DFT results

1. ordered Al0.5Ga0.5P0.75As0.25 (No. 8): r²SCAN frequency of the highest optical mode at Γ in the computed cell 438.7 cm-1, mixing enthalpy with respect to Cm Ga4P3As and Cm Al4P3As 6.647 meV per atom
2. ordered In0.75Al0.125Ga0.125N (No. 8): GFN1-xTB (tight binding) frequency of the highest optical mode at Γ in the computed cell 387.2 cm-1
3. ordered GeSe0.75S0.25, two-dimensional crystal: PET-OMAD-S (machine-learned potential) frequency of the highest optical mode at Γ in the computed cell 295.2 cm-1, E_mix (reference: GeSe and GeS sheets of the same type) 3.520 meV per atom
4. ordered Al0.25In0.25Ga0.5As (No. 111): PBEsol frequency of the highest optical mode at Γ in the computed cell 348.4 cm-1, mixing enthalpy with respect to P-43m InGa3As4 and P-43m Al3InAs4 2.305 meV per atom
5. ordered GaTe0.5S0.5, two-dimensional crystal: PBE frequency of the highest optical mode at Γ in the computed cell 293.9 cm-1
6. KAu4Ge2 (No. 140): PET-OMAD-S (machine-learned potential) frequency of the highest optical mode at Γ in the computed cell 182.9 cm-1
7. NbV3O8 (C222): SevenNet-l3i5 (machine-learned potential) frequency of the highest optical mode at Γ in the computed cell 727.5 cm-1
8. Hf3TiO8 (Immm): PBE frequency of the highest optical mode at Γ in the computed cell 781.1 cm-1
9. K2LaScNb4O12 (No. 139): SevenNet-0 (machine-learned potential) frequency of the highest optical mode at Γ in the computed cell 759.1 cm-1
10. Li4Cl3F (No. 221): r²SCAN frequency of the highest optical mode at Γ in the computed cell 337.5 cm-1
11. TiLi (No. 221): r²SCAN (remark: doubtful) frequency of the highest optical mode at Γ in the computed cell 427.1 cm-1
12. NaHg2SI (No. 123): PBE frequency of the highest optical mode at Γ in the computed cell 245.1 cm-1
13. cubic perovskite KBiO3: SevenNet-l3i5 (machine-learned potential) frequency of the highest optical mode at Γ in the computed cell 596.7 cm-1
14. zinc-blende AlP (F-43m): PBE+D4 frequency of the highest optical mode at Γ in the computed cell 445.0 cm-1
15. AgBiMo2O8 (No. 82): MACE-MPA-0 (machine-learned potential) frequency of the highest optical mode at Γ in the computed cell 831.2 cm-1
16. luzonite-type Al0.25Ga0.75As: PBE frequency of the highest optical mode at Γ in the computed cell 343.0 cm-1, mixing enthalpy with respect to F-43m GaAs and F-43m AlAs 2.191 meV per atom
17. alpha-Ga2O3 (R-3c): r²SCAN frequency of the highest optical mode at Γ in the computed cell 699.7 cm-1
18. Li2PtH4 (No. 139): PBE frequency of the highest optical mode at Γ in the computed cell 2078 cm-1